First-principles data

Crystal & Space group & System & Theory & Result \\
\hline
Ni2In3 & P-3m1 & - & PBEsol, harmonic & PBEsol frequency of the lowest zone-center optical mode (imaginary given as negative) 111 cm⁻¹; highest Γ-point phonon frequency without LO-TO splitting (PBEsol) 216 cm⁻¹; PBEsol frequency of the softest cell-doubling mode (negative values denote imaginary modes) 65 cm⁻¹; GGA-PBEsol frequency of the leading phonon instability (negative, 0 if absent) 0 cm⁻¹; maximum phonon frequency (PBEsol) 226 cm⁻¹; mean vibrational frequency calculated with the PBEsol functional 138 cm⁻¹ \\
scheelite-type sodium technetate(VII) & I4$_1$/a & element: Na & PBEsol, harmonic & PBEsol frequency of the lowest zone-center optical mode (imaginary given as negative) 91 cm⁻¹; highest Γ-point phonon frequency without LO-TO splitting (PBEsol) 927 cm⁻¹; PBEsol frequency of the softest cell-doubling mode (negative values denote imaginary modes) 39 cm⁻¹; GGA-PBEsol frequency of the leading phonon instability (negative, 0 if absent) 0 cm⁻¹; maximum phonon frequency (PBEsol) 951 cm⁻¹; mean vibrational frequency calculated with the PBEsol functional 355 cm⁻¹ \\
hexagonal LuRhSn & P-62m & element: Sn & PBEsol, harmonic & PBEsol frequency of the lowest zone-center optical mode (imaginary given as negative) 78 cm⁻¹; highest Γ-point phonon frequency without LO-TO splitting (PBEsol) 194 cm⁻¹; PBEsol frequency of the softest cell-doubling mode (negative values denote imaginary modes) 12 cm⁻¹; GGA-PBEsol frequency of the leading phonon instability (negative, 0 if absent) 0 cm⁻¹; maximum phonon frequency (PBEsol) 210 cm⁻¹; mean vibrational frequency calculated with the PBEsol functional 120 cm⁻¹ \\
tetragonal LiMo$_2$Al$_5$ & P4/mmm & - & PBEsol, harmonic & PBEsol frequency of the lowest zone-center optical mode (imaginary given as negative) 147 cm⁻¹; highest Γ-point phonon frequency without LO-TO splitting (PBEsol) 514 cm⁻¹; PBEsol frequency of the softest cell-doubling mode (negative values denote imaginary modes) 93 cm⁻¹; GGA-PBEsol frequency of the leading phonon instability (negative, 0 if absent) 0 cm⁻¹; maximum phonon frequency (PBEsol) 517 cm⁻¹; mean vibrational frequency calculated with the PBEsol functional 283 cm⁻¹ \\
cubic ZnAg$_{2}$Pr & No. 225 & - & PBEsol, harmonic & PBEsol frequency of the lowest zone-center optical mode (imaginary given as negative) 70 cm⁻¹; highest Γ-point phonon frequency without LO-TO splitting (PBEsol) 151 cm⁻¹; PBEsol frequency of the softest cell-doubling mode (negative values denote imaginary modes) -45 cm⁻¹; ω of the most unstable phonon (PBEsol, imaginary given as negative, 0 if none) -45 cm⁻¹; maximum phonon frequency (PBEsol) 153 cm⁻¹ \\